AgScSe$_2$(10$\bar{1}$0) (P$\bar{3}$m1) on SrMg$_2$As$_2$(0001) (P$\bar{3}$m1)
functional: r2SCAN+rVV10 with HSE06 band edges
valence offset (film less substrate): -0.0848 eV
conduction offset (film less substrate): -0.592 eV

F-43m AlP(110) on Pnma YScO3(100)
functional: r2SCAN+rVV10 with HSE06 band edges
valence offset (film less substrate): 2.34 eV
conduction offset (film less substrate): -1.70 eV

Pnma CaTiO3(100) on P3221 SiO2(10-10)
functional: r2SCAN+rVV10 with HSE06 band edges
valence offset (film less substrate): 1.08 eV
conduction offset (film less substrate): -2.85 eV

Na$_2$Se(111) (Fm$\bar{3}$m) on SrO$_2$(001) (I4/mmm)
functional: r2SCAN+rVV10 with HSE06 band edges
valence offset (film less substrate): 1.16 eV
conduction offset (film less substrate): -0.601 eV

R-3m Sr3P2O8(01-12) on F-43m ZnS(110)
functional: r2SCAN+rVV10 with HSE06 band edges
valence offset (film less substrate): -2.25 eV
conduction offset (film less substrate): 1.88 eV

Ca$_4$P$_2$O(001) (I4/mmm) on YNiBi(100) (F$\bar{4}$3m)
functional: r2SCAN+rVV10 with HSE06 band edges
valence offset (film less substrate): -2.03 eV
conduction offset (film less substrate): -0.217 eV

SrTiO$_3$(100) (Pm$\bar{3}$m) on BaTiO$_3$(100) (P4mm)
functional: r2SCAN+rVV10 with HSE06 band edges
valence offset (film less substrate): -0.000972 eV
conduction offset (film less substrate): 0.0502 eV
expt.: the interface of SrTiO3 with BaTiO3: valence band offset = 0 eV (in size)

WSe$_2$(0001) (P6$_3$/mmc) on NaCl(100) (Fm$\bar{3}$m)
functional: r2SCAN+rVV10 with HSE06 band edges
valence offset (film less substrate): 2.51 eV
conduction offset (film less substrate): -2.76 eV

BaS$_3$(001) (P$\bar{4}$2$_1$m) on Ba$_2$OTe(001) (P4/nmm)
functional: r2SCAN+rVV10 with HSE06 band edges
valence offset (film less substrate): -1.38 eV
conduction offset (film less substrate): -1.35 eV

ZnTe(110) (F$\bar{4}$3m) on Si(110) (Fd$\bar{3}$m), lattice match 2
functional: r2SCAN+rVV10 with HSE06 band edges
valence offset (film less substrate): -0.504 eV
conduction offset (film less substrate): 0.414 eV
expt.: the interface of Si with ZnTe: valence band offset = 0.85 eV (Si's edge is the higher), conduction band offset = 0.3 eV (ZnTe's edge is the higher, amorphous Si on cleaved ZnTe, photoemission)

Pr$_2$O$_3$(0001) (P$\bar{3}$m1) on Ge(100) (Fd$\bar{3}$m), lattice match 3
functional: r2SCAN+rVV10 with HSE06 band edges
remark: 4f levels left out
valence offset (film less substrate): -2.94 eV
conduction offset (film less substrate): 1.59 eV

InVO$_4$(011) (Cmcm) on ZnO(11$\bar{2}$0) (P6$_3$mc)
functional: r2SCAN+rVV10 with HSE06 band edges
valence offset (film less substrate): -0.955 eV
conduction offset (film less substrate): 1.17 eV

CaIn$_2$P$_2$(0001) (P6$_3$/mmc) on La$_2$TiO$_5$(001) (Pnma)
functional: r2SCAN+rVV10 with HSE06 band edges
valence offset (film less substrate): 2.79 eV
conduction offset (film less substrate): -1.16 eV

R-3m SmSI(0001) on P63/mmc MoTe2(0001)
functional: r2SCAN+rVV10 with HSE06 band edges
remark: 4f levels left out
valence offset (film less substrate): -1.62 eV
conduction offset (film less substrate): 0.345 eV

InVO$_4$(010) (Cmcm) on Ba$_2$ZnN$_2$(110) (I4/mmm)
functional: r2SCAN+rVV10 with HSE06 band edges
valence offset (film less substrate): -3.22 eV
conduction offset (film less substrate): 0.244 eV

LaAlO$_3$(110) (Pm$\bar{3}$m) on LiI(110) (Fm$\bar{3}$m)
functional: r2SCAN+rVV10 with HSE06 band edges
valence offset (film less substrate): -1.68 eV
conduction offset (film less substrate): -1.78 eV